First-principles data

Task: estimate the r2SCAN+rVV10 result for the etch step (*O)3SiF + MeOH(g) → (*O)2SiF(OCH3) + *OH (MeOH breaking the Si-O back bond) on (101) surface of α-cristobalite SiO2 with a single-silanol density of 4.9 nm⁻² (1.63 nm² cell) (remark: not checked against measurements).
Answer: E_ads = E(surface + reactant) − E(surface) − E(reactant) -0.76 eV, energy of the product state with respect to the non-interacting reactants 0.34 eV and relative energy of the product at the best site found (separated reactants as zero) -0.23 eV

Task: estimate the rev-vdW-DF2//r2SCAN+rVV10 result for the reaction GeCl2(g) → GeCl2* (addition to dangling bonds; the Ge atom bridges the two sites) at the two atoms of one dimer (bare Ge and bare Ge) on clean Ge(001)-2×1 (2.56 nm² cell) (remark: not checked against measurements; one of the step's bonds has already formed).
Answer: adsorption energy before reaction, E(adsorbed) − E(separated) -0.80 eV